Computed values

Q: What does HSE06 hybrid DFT give for a F-for-O substitution in amorphous O0.6La0.2Al0.2 (remark: this method failed its lab check; a learned potential made the glass; the carrier often lies away from the defect)?
A: The σ[ε(+1/0)] over sites, level referenced to the VBM is 0.12 eV, the σ[ε(0/-1)] over sites, level referenced to the VBM is 0.32 eV and the σ[ε(+1/-1)] over sites, level referenced to the VBM is 0.19 eV.

Task: estimate the HSE06 hybrid DFT result for amorphous AlSiSrOxNy (Al:Si:Sr = 49:40:11, O:N = 94:6) (remark: a learned potential made the glass).
Answer: calculated bandgap with tail states 4.847 eV

Task: estimate the a learned potential result for amorphous Si62Sr26Al12 oxide.
Answer: density 2.943 g/cm^3, number density n 67.562 atoms/nm³ and average cation coordination 4.761

Q: What does r2SCAN+rVV10 give for amorphous HfAlSiOxNy (Hf:Al:Si = 56:35:9, O:N = 70:30) (remark: a learned potential made the glass; this method failed its lab check; its conductivities tend to be low)?
A: The diffuson thermal conductivity (Allen-Feldman) at room temperature is 0.808 W m⁻¹ K⁻¹ and the thermal diffusivity a (T = 300 K) is 0.331 mm²/s.

Task: estimate the r2SCAN+rVV10 result for amorphous Ga5Ge20Se75 (remark: a learned potential made the glass).
Answer: mean Born effective charge (BEC) on gallium atoms 2.22 e, mean Born effective charge (BEC) on germanium atoms 2.43 e and mean Born effective charge (BEC) on selenium atoms -0.78 e

Task: estimate the HSE06 hybrid DFT result for a Pb-for-Al substitution in amorphous O0.6Al0.4 (remark: this method missed its lab check; a learned potential made the glass).
Answer: spread (1σ) across sites of the vertical defect level above Ev for charge +1 to 0 0.40 eV, spread (1σ) across sites of the vertical defect level above Ev for charge 0 to +1 0.62 eV, spread (1σ) across sites of the vertical defect level above Ev for charge 0 to -1 0.62 eV and spread (1σ) across sites of the vertical defect level above Ev for charge -1 to 0 0.49 eV

Task: estimate the r2SCAN meta-GGA result for a B-for-Ga substitution in amorphous O0.6Ga0.4 (mean over sites, Fermi level at the valence band's top, against α-rhombohedral B and α-Ga) (remark: the same calculation in HSE06 failed its lab check; a learned potential made the glass).
Answer: formation energy of the +1 charge state -0.59 eV and formation energy of the 0 charge state -0.44 eV

Q: What does r2SCAN with HSE06's shift give for amorphous As18Se43S39 (remark: a learned potential made the glass; this method failed a lab check: Tauc gap, between like materials)?
A: The calculated Tauc-plot optical bandgap is 1.748 eV.

Q: What does r2SCAN+rVV10 give for amorphous Sb48Se23Te29 (remark: a learned potential made the glass; this method failed its lab check; its conductivities tend to be low)?
A: The diffuson thermal conductivity (Allen-Feldman) at room temperature is 0.172 W m⁻¹ K⁻¹ and the thermal diffusivity a (T = 300 K) is 0.141 mm²/s.

Task: estimate the HSE06 hybrid DFT result for an O vacancy defect in amorphous O0.6In0.4 (remark: this method failed its lab check; a learned potential made the glass; often metastable).
Answer: σ[ε(+2/0)] over sites, level referenced to the VBM 0.15 eV

Q: What does r2SCAN meta-GGA give for amorphous B28Co56Hf10Ni6 (remark: a learned potential made the glass; this method failed its lab check)?
A: The phononic thermal conductivity kph at room temperature is 0.67 W m⁻¹ K⁻¹.

Task: estimate the r2SCAN+rVV10 result for amorphous AlBOxNy (Al:B = 56:44, O:N = 61:39) (remark: a learned potential made the glass).
Answer: density 2.681 g/cm^3, modulus of elasticity in tension 134.403 GPa, average cation CN 3.757, average bond distance 1.694 angstrom and ΔEf -2.164 eV atom⁻¹